Ti5FeZn4 (P4/mmm) by r2SCAN meta-GGA -> real relative permittivity (n² − k²) at 633 nm 1.1, imaginary dielectric function ε2(633 nm) 23
GdInCl6 (C2) by r2SCAN+rVV10 -> Cl 3p orbital occupancy per atom 5.4, band center ε_3p − E_VBM of occupied Cl states -1.21 eV
Fe(OH)Br (C2/m) by r2SCAN+U+rVV10 -> conduction-band mass along the layers 5.6 m_0, conduction-band density-of-states effective mass 8.1 m_0, effective conduction band density of states (300 K) 5.8e+20 cm^-3, separation between the lowest conduction band and the next one of the same spin 0.00 eV, mh 15 m_0, in-plane hole effective mass m*h,∥ 17 m_0
CeS2Cl5 (P1) by r2SCAN+rVV10 -> hull distance 70 meV atom⁻¹, atomization energy per atom 3.58 eV/atom, density 2.83 g/cc
Ta6Cr5Mn (Immm) by r2SCAN meta-GGA (remark: metallic, and in good metals electrons carry most of the heat) -> B/G 2.45, compressional wave velocity 4.99 km/s, vt 2.57 km/s, mean sound velocity vm 2.87 km/s, θD 349 K, glass limit of κ_lat 0.94 W/m-K
Rh2Se3 (Pbcn) by r2SCAN meta-GGA -> Bader volume averaged over Rh sites 15.7 Å^3, Bader volume averaged over Se sites 20.1 Å^3
LaMgIr (Pnma) by r2SCAN meta-GGA -> G-modulus 29.5 GPa, modulus of elasticity in tension 79.1 GPa, Poisson's ratio 0.34, density 8.78 g/cc, K 82.8 GPa, universal anisotropy 0.30
Ba2Cu2SbO6 (C2/m) by r2SCAN meta-GGA -> DOS at EF with SOC 0.38 per eV per atom
Ru2WAl (P4/mmm) by r2SCAN meta-GGA -> calculated band-gap energy 0.00 eV
Rb3Na2CuF9 (P-3m1) by r2SCAN meta-GGA -> unscreened plasma frequency 0.68 eV, vF,rms 0.56 ×10⁵ m/s, ρ0λ product 77.4 ×10⁻¹⁶ Ω m², lowest free-carrier plasma energy 0.08 eV, maximum plasma energy ħω_p 0.83 eV, electrical resistivity times electron mean free path (ρ·λ) for transport along the best axis 52.7 ×10⁻¹⁶ Ω m²
Rb2PbBr3Cl (Immm) by r2SCAN+rVV10 -> NN Pb–Cl separation 2.79 Å, NN Pb–Br separation 2.90 Å, NN Rb–Br separation 3.32 Å
Na2USe4 (Cmmm) by r2SCAN shifted to the HSE06 gap with spin–orbit coupling -> n∞ 2.54, high-frequency dielectric constant 6.45, index of refraction at 589 nm 2.95, birefringence Δn at long wavelengths 0.564, birefringence value (Δn) at λ = 589 nm 0.998, direct absorption onset at α = 1 μm⁻¹ 1.33 eV
U2NpZrN4 (P2/m), recoil-free γ-ray resonance absorption by neptunium-237 by r2SCAN meta-GGA -> neptunium isomer shift referenced to NpAl2 -1 mm/s
CsPO2S (P21/c) by r2SCAN meta-GGA -> mn* at 5° to the bc-plane normal 0.43 m_0, electron effective mass along the b axis 0.45 m_0, effective electron mass at 5° to the c direction 0.50 m_0
BaSrCuS3 (Cmcm) by r2SCAN+rVV10 -> worst-axis ρ0λ 419 ×10⁻¹⁶ Ω m²
Zr2Nb (P4/nmm) by r2SCAN meta-GGA -> worst-axis ρ0λ 17.8 ×10⁻¹⁶ Ω m²